DFT results

Within RPBE on r²SCAN geometries, In substituting for Mo in amorphous Mo2C (unweighted average over sites) (remark: not checked against measurements; a learned potential made the glass; only 2 sites gave a value; sites were chosen for an easy hop of the host's atom) is found to have an Em into a neighbouring V_Mo of 0.33 eV and an activation energy of the vacancy hop relative to that of Mo itself (difference in barriers minus vacancy binding) of -1.30 eV.